[r2SCAN] (0 1 0) orthorhombic Ti4N3 surface (Cmmm), outermost layer Ti2N2, subsurface Ti2N and, on the other side, outermost layer Ti2N, subsurface Ti2N2: average surface energy of the two slab faces = 1.86 J/m2, mean direction-averaged surface stress (tensile positive) = 3.5 N/m
[r2SCAN] (2-1-16) rhombohedral Mg3MoO6 surface (R3), outermost layer O, subsurface MgMoO2 and, on the other side, outermost layer Mg2O2, subsurface O: average surface energy of the two slab faces = 1.35 J/m2, mean direction-averaged surface stress (tensile positive) = 1.0 N/m